Compound  Space group  System  Method  Remark  Result
α-cristobalite SiO2(101) with 4.9 single silanols per nm²  -  etch step (*O)3Si(OH) + HF(g) → (*O)3SiF + H2O(g) (HF replacing OH), 1.63 nm² cell  RPBE//r2SCAN+rVV10  not checked against measurements  pre-reaction adsorption energy, negative for a bound state -0.40 eV; ΔE_rxn (separated reactants → separated products) -0.38 eV; reaction energy ΔE = E(separated products) − E(separated reactants), best site found -0.43 eV; reaction energy with products still adsorbed, relative to the separated reactants -0.44 eV; energy change on desorption of the gaseous product 0.07 eV
CaMgPb intermetallic  Pnma  r2SCAN structure, axes b < a < c  PBEsol + Boltzmann transport with a constant relaxation time  the same calculation in r2SCAN missed its lab check on Hall coefficients for a constant mean free path; its Fermi surface is small, so slight doping could change this greatly  weak-field ordinary Hall coefficient at 295 K with the magnetic field along the a axis 22.5 ×10⁻¹⁰ m³/C; weak-field ordinary Hall coefficient at 295 K with the magnetic field along the b axis 43.2 ×10⁻¹⁰ m³/C; initial slope dρ_H/dB of the ordinary Hall resistivity at 295 K for B ∥ c (negative if electron-like) 105 ×10⁻¹⁰ m³/C; direction-averaged ordinary low-field Hall coefficient RH at 295 K (negative for electrons) 56.9 ×10⁻¹⁰ m³/C
clean β-Ga₂O₃(010) surface  -  C atom (in C2H5S; bonded to 3 H and C) of reacted EtSH (split into C2H5S (on Ga) and H (on O)), coverage 0.73 per nm²  PBEsol ΔSCF on r2SCAN+rVV10 geometries  not checked against measurements; the surface is metastable, as it has a lower form; other products may be lower  C 1s core-level shift vs. C bonded to 3 H and C in gaseous EtSH -0.27 eV
gas-phase dissociative electron attachment e⁻ + Rh(Me-amd)(C2H4) → Rh(Me-amd)⁻ + C2H4  -  Me-amd: N,N'-dimethylacetamidinato  PBE0-D3(BJ)//ωB97X-D3(BJ)  not checked against measurements; a ground state's spin is unsure  thermochemical threshold at 0 K 1.64 eV
the gas-phase reaction RuO4 + Si(OH)(OSiH3)3 → RuO3(OSi(OSiH3)3)(OH)  -  second reactant: a molecular model of a lone silanol; surface modeled: silica  r2SCAN-D4//ωB97X-D3(BJ)  not checked against measurements  298 K activation enthalpy for the singlet channel measured from the separated-reactant asymptote 95.0 kJ/mol
reaction 2 Rh(acac)3(g) + 15/2 Al(CH3)2Cl(g) → Rh2Al5(s) + 5/2 AlCl3(g) + 6 CH3CHCH2(g) + 6 C2H4(g) + 3/2 C2H2(g) + 12 CO(g) + 12 H2(g)  -  acac: acetylacetonate  r2SCAN+rVV10//rev-vdW-DF2  this method missed its lab check, putting depositions too far uphill  reaction energy (electronic) 26.66 eV; reaction free energy at 200 °C with each gas at 1 bar 3.37 eV; reaction free energy at 300 °C with each gas at 1 bar -0.75 eV; reaction free energy at 400 °C with each gas at 1 bar -4.85 eV
beta-silicon nitride  P6₃/m  H replacing N, on the 2c site with 3 Si neighbours at a mean 1.73 Å  r2SCAN with HSE06 band edges  such peaks were too low in GaN  luminescence band maximum for radiative capture of an electron by the defect with charge +2 2.36 eV
Al₀.₆₇Sc₀.₃₃N (wurtzite), Y content 8.33% of cation sites  -  stress-free, one quasi-random Al28Sc16Y4N48 cell  DFT-r2SCAN  -  stiffened longitudinal acoustic velocity along c 8.32 km/s
Si(111):H (1 H per top Si) after H → F exchange at 5.2 sites/nm²  -  recoil ejection of F from the surface, kick along the outward normal to the F atom, which has 1 F-Si bond to the surface and is outermost, 1.15 nm² cell at 0 K, one trajectory after a recoil of 6.702 eV  r2SCAN molecular dynamics  -  restoring force on the fluorine atom at t = 6.86 fs 4.10 eV/Å; restoring force on the fluorine atom at t = 15.21 fs 3.05 eV/Å; restoring force on the fluorine atom at t = 24.21 fs 2.29 eV/Å; restoring force on the fluorine atom at t = 37.71 fs 1.00 eV/Å; restoring force on the fluorine atom at t = 54.21 fs 0.37 eV/Å; restoring force on the fluorine atom at t = 72.21 fs 0.26 eV/Å
rock salt AlN with Ca on 25% of the cation sites and Ta on 12.5% of the cation sites  -  stress-free, one quasi-random Al30Ca12Ta6N48 cell  DFT (LDA)  the same calculation in r2SCAN+rVV10 missed its lab check  ΔE relative to wurtzite 107.4 meV per formula unit
IGZO  P2/m  W–vacancy complex (W_In–Vac_In), with its cations ordered, in its lowest form at each charge  DFT-HSE06  not checked against measurements  (0/-1) thermodynamic transition level above the valence band edge 2.96 eV; ∂(ε(0/-1) − E_VBM)/∂P -19 meV/GPa; pressure coefficient of the energy separation from the (0/-1) level up to the CBM 42 meV/GPa
the gas-phase reaction [GaH2(NEtMe)]2 → 2 GaH2(NEtMe)  -  -  PBE0-D3(BJ)  not checked against measurements  Δ_dissH(298 K) 186.1 kJ/mol; entropy change of the reaction at 298 K and 1 bar 220 J/(mol K)
dissociation of adsorbed CH₂C(CH)CH₂ into adsorbed CH₂C(C)CH₂ and H on Ru(10-15)  -  -  harmonic transition-state theory on r2SCAN+rVV10//rev-vdW-DF2  the same calculation in rev-vdW-DF2 missed its lab check on barriers  base-10 logarithm of the per-site reverse rate constant in s⁻¹ at 300 °C and unit coverages 5.5
loss of a C atom from CNH* to the Rh(111) surface, leaving NH* + C*  -  -  harmonic transition-state theory on rev-vdW-DF2  this method missed its lab check on barriers  log10 k_fwd (s⁻¹) at 200 °C -3.4; log10 k_fwd (s⁻¹) at 300 °C -0.8; log10 k_fwd (s⁻¹) at 400 °C 1.1; base-10 logarithm of the per-site reverse rate constant in s⁻¹ at 300 °C and unit coverages -2.1
C  Fd-3m  As on C's site, in its lowest form at each charge  DD-r2SCAN  -  lowest principal elastic dipole moment at charge 0 (positive sign: defect expands the lattice) 25.9 eV; P2 (q = 0), elastic dipole tensor eigenvalue with P1 ≤ P2 ≤ P3 (positive for expansion) 38.5 eV; elastic dipole tensor, max. principal value (q = 0, > 0 for expansion) 38.5 eV
the Σ25 (534)[11-2] symmetric tilt grain boundary in fcc Al  -  -  DFT-r2SCAN  -  radius of the largest sphere that contains no nucleus 2.32 Å